TlNbOCl4 (C2, #5); r2SCAN+rVV10; number of 6s electrons per thallium atom in filled states 1.9; occupied Tl 6s band centre relative to the VBM -2.85 eV; number of 6p electrons per thallium atom in filled states 0.5; occupied Tl 6p band centre relative to the VBM -2.54 eV; number of 4d electrons per niobium atom in filled states 2.8; occupied Nb 4d band centre relative to the VBM -3.63 eV
Pd3Pt3In2 (Pmmm); r²SCAN; number of 5p electrons per indium atom in filled states 2.0; DOS-weighted average of E − EF over occupied In 5p states -4.13 eV
rock salt LaO; r²SCAN; number of 5d electrons per lanthanum atom in filled states 1.6; DOS-weighted average of E − EF over occupied La 5d states -3.23 eV; number of 4f electrons per lanthanum atom in filled states 0.2; DOS-weighted average of E − EF over occupied La 4f states -2.85 eV; number of 2p electrons per oxygen atom in filled states 4.7; DOS-weighted average of E − EF over occupied O 2p states -5.35 eV
CsW2O2F9 (P2/c, #13); r²SCAN; number of 5p electrons per cesium atom in filled states 6.0; occupied Cs 5p band centre relative to the VBM -3.56 eV; number of 5d electrons per tungsten atom in filled states 2.8; occupied W 5d band centre relative to the VBM -3.46 eV; number of 2p electrons per oxygen atom in filled states 4.5; occupied O 2p band centre relative to the VBM -0.68 eV
SrIrZnSn2 (P4/nmm); r²SCAN; number of 5p electrons per tin atom in filled states 3.2; DOS-weighted average of E − EF over occupied Sn 5p states -2.90 eV
LaY2Ag (P4mm); r²SCAN; number of 5d electrons per lanthanum atom in filled states 2.4; DOS-weighted average of E − EF over occupied La 5d states -1.18 eV; number of 4f electrons per lanthanum atom in filled states 0.1; DOS-weighted average of E − EF over occupied La 4f states -0.86 eV; number of 4d electrons per yttrium atom in filled states 2.0; DOS-weighted average of E − EF over occupied Y 4d states -1.04 eV
tetragonal GdSi2; r²SCAN; number of 5d electrons per gadolinium atom in filled states 2.3; DOS-weighted average of E − EF over occupied Gd 5d states -3.08 eV; number of 4f electrons per gadolinium atom in filled states 7.1; DOS-weighted average of E − EF over occupied Gd 4f states -5.47 eV; number of 3p electrons per silicon atom in filled states 2.8; DOS-weighted average of E − EF over occupied Si 3p states -4.38 eV
(NH4)2PO3F (Pna21, #33); r2SCAN+rVV10; number of 2p electrons per oxygen atom in filled states 5.0; occupied O 2p band centre relative to the VBM -2.07 eV; number of 2p electrons per fluorine atom in filled states 5.6; occupied F 2p band centre relative to the VBM -4.91 eV
inverse weberite MnVF5·2H2O; r2SCAN+U; number of 3d electrons per manganese atom in filled states 5.1; occupied Mn 3d band centre relative to the VBM -2.22 eV; number of 3d electrons per vanadium atom in filled states 2.9; occupied V 3d band centre relative to the VBM -2.35 eV; number of 2p electrons per oxygen atom in filled states 5.1; occupied O 2p band centre relative to the VBM -5.31 eV
PdPt4Te8 (R-3m); r2SCAN+rVV10; number of 5p electrons per tellurium atom in filled states 4.1; DOS-weighted average of E − EF over occupied Te 5p states -3.66 eV
Na4MgNp3N8 (R-3m, #166); r²SCAN; number of 6d electrons per neptunium atom in filled states 2.0; occupied Np 6d band centre relative to the VBM -3.04 eV; number of 5f electrons per neptunium atom in filled states 3.8; occupied Np 5f band centre relative to the VBM -1.24 eV; number of 2p electrons per nitrogen atom in filled states 3.9; occupied N 2p band centre relative to the VBM -2.13 eV
Tb4RhIn (F-43m, #216); r²SCAN; number of 5d electrons per terbium atom in filled states 2.1; DOS-weighted average of E − EF over occupied Tb 5d states -1.63 eV; number of 4d electrons per rhodium atom in filled states 8.4; DOS-weighted average of E − EF over occupied Rh 4d states -2.72 eV; number of 5s electrons per indium atom in filled states 1.1; DOS-weighted average of E − EF over occupied In 5s states -5.77 eV